{"formula": "cubic zinc telluride", "sg": "F-43m, No. 216", "case": "As dopant on a Zn site (As_Zn), 1×10²⁰ cm⁻³ of defects in the +1 charge state, neglecting phonon-carrier scattering", "xc": "r2SCAN + T-matrix and Boltzmann transport", "remark": "this method missed its lab check on dopants that give free carriers", "average defect scattering rate of 0.5 THz phonons from mass contrast alone [ns⁻¹]": 0.00053, "average defect scattering rate of 1 THz phonons from mass contrast alone [ns⁻¹]": 0.016, "average defect scattering rate of 1.5 THz phonons from mass contrast alone [ns⁻¹]": 0.29, "average defect scattering rate of 2 THz phonons from mass contrast alone [ns⁻¹]": 0.48}
{"formula": "cubic diamond (carbon)", "case": "substitutional Ba (Ba_C), 1×10²⁰ cm⁻³ of defects in the -2 charge state, neglecting phonon-carrier scattering", "xc": "HSE06 (partly with r2SCAN force constants) + T-matrix and Boltzmann transport", "remark": "the same calculation in r2SCAN missed its lab check on dopants that give free carriers; from a small supercell, whose images affect the defect strongly", "average defect scattering rate of 4 THz phonons from mass contrast alone [ns⁻¹]": 8.9, "average defect scattering rate of 6 THz phonons from mass contrast alone [ns⁻¹]": 220, "average defect scattering rate of 8 THz phonons from mass contrast alone [ns⁻¹]": 730, "average defect scattering rate of 12 THz phonons from mass contrast alone [ns⁻¹]": 96, "average defect scattering rate of 16 THz phonons from mass contrast alone [ns⁻¹]": 59, "average defect scattering rate of 24 THz phonons from mass contrast alone [ns⁻¹]": 75}
{"formula": "rhombohedral IGZO", "sg": "R3m, No. 160", "case": "Br dopant on an O site (Br_O), ordered cell, site: O (nearest neighbors 1 Ga, 3 Zn), charge state: +1, defect conc.: 1e20 cm^-3, carrier scattering excluded", "xc": "r2SCAN + T-matrix and Boltzmann transport", "remark": "this method missed its lab check on dopants that give free carriers; the real, disordered material conducts heat much less well", "average defect scattering rate of 0.5 THz phonons from mass contrast alone [ns⁻¹]": 0.0051, "average defect scattering rate of 1 THz phonons from mass contrast alone [ns⁻¹]": 0.089, "average defect scattering rate of 1.5 THz phonons from mass contrast alone [ns⁻¹]": 0.56, "average defect scattering rate of 2 THz phonons from mass contrast alone [ns⁻¹]": 2.3, "average defect scattering rate of 3 THz phonons from mass contrast alone [ns⁻¹]": 14, "average defect scattering rate of 4 THz phonons from mass contrast alone [ns⁻¹]": 27}
{"formula": "c-diindium trioxide", "case": "Mo dopant on an In site (Mo_In), C2-symmetry In site, charge +2, N↑ − N↓ = 1, free carriers not scattering phonons, 1e20 cm⁻³ defects", "xc": "HSE06 (partly with r2SCAN force constants) + T-matrix and Boltzmann transport", "remark": "the same calculation in r2SCAN missed its lab check on dopants that give free carriers; leaves out scattering by the defect's spin or reorientation", "average defect scattering rate of 0.5 THz phonons from mass contrast alone [ns⁻¹]": 0.00040, "average defect scattering rate of 1 THz phonons from mass contrast alone [ns⁻¹]": 0.0063, "average defect scattering rate of 1.5 THz phonons from mass contrast alone [ns⁻¹]": 0.033, "average defect scattering rate of 2 THz phonons from mass contrast alone [ns⁻¹]": 0.12, "average defect scattering rate of 3 THz phonons from mass contrast alone [ns⁻¹]": 0.83, "average defect scattering rate of 4 THz phonons from mass contrast alone [ns⁻¹]": 3.4}